First-principles data

compound  symmetry  case  functional  remark  result
tetragonal Co2 Si2 W1  I4/mmm  (100)-oriented surface, 7.0 Å slab  HSE12s  -  density of states within about 0.2 eV of the Fermi energy 0.374 states/eV per atom
hexagonal B6 Mo1 Zr2  P6/mmm  -  SG4  -  density of states within about 0.2 eV of the Fermi energy 0.415 states/eV per atom
orthorhombic TaSe2 (tantalum(IV) selenide)  Cmce  free-standing 2D crystal, 1L  TM  -  density of states within about 0.2 eV of the Fermi energy 0.832 states/eV per atom
tetragonal Nb1 Si1 Y1  I4/mmm  (100)-oriented surface, 3.9 Å slab  PBEsol  -  density of states within about 0.2 eV of the Fermi energy 1.334 states/eV per atom
monoclinic Hf1 Se8 V2 Zr1  C2/m  free-standing 2D crystal, 1L  r2SCAN+D3(BJ)  -  density of states within about 0.2 eV of the Fermi energy 0.279 states/eV per atom; spin polarization near the Fermi level 62.55 %; maximum local spin moment 1.439 μ_B
ScPd2Pb  Fm-3m  (110) surface, 4.7 Å film  HSE06  -  density of states within about 0.2 eV of the Fermi energy 0.312 states/eV per atom
orthorhombic Al1 Pt5  Cmmm  (010)-oriented surface, 11.7 Å slab  r2SCAN+SOC  doubtful  density of states within about 0.2 eV of the Fermi energy 0.772 states/eV per atom
monoclinic Al3 Ga2 Mg2  C2/m  (100)-oriented surface, 9.5 Å slab  LDA  -  density of states within about 0.2 eV of the Fermi energy 0.287 states/eV per atom
monoclinic Ga2 In2 La3  C2/m  -  HSE12  -  density of states within about 0.2 eV of the Fermi energy 0.545 states/eV per atom
trigonal Fe2 Mn1 Ni1  P3m1  (11-20)-oriented surface, 6.1 Å slab  LDA  -  density of states within about 0.2 eV of the Fermi energy 1.068 states/eV per atom; spin polarization near the Fermi level -55.16 %; maximum local spin moment 4.190 μ_B
tetragonal Co3 Ga2 V1  P4/mmm  -  HSE03  -  density of states within about 0.2 eV of the Fermi energy 0.442 states/eV per atom
tetragonal Mo1 Nb3 W4  P4mm  (110)-oriented surface, 9.0 Å slab  HSE06  -  density of states within about 0.2 eV of the Fermi energy 0.542 states/eV per atom